When a 2D slab of AlB₂N₃ in P6₃/mcm, no. 193 (2 layers) is calculated with r2SCAN+rVV10, the VBM depth below vacuum is 5.59 eV.